Calculated properties

1. BaLa₂PdO₅ (No. 127), potassium atom occupying a barium lattice site (K(Ba)): r2SCAN with HSE06 band edges (remark: further charges may be stable) transition level above valence band (0/-1) 0.65 eV, transition level below conduction band (0/-1) 3.62 eV